Computed values

Crystal	Symmetry	Functional	Result
Gd2Zr2O7	Fd-3m	r2SCANh	volume 13.4 Å³/atom
(100) SrAg2GeTe4 surface	I222, No. 23	DFT (r2SCAN)	surface energy 0.27 J/m2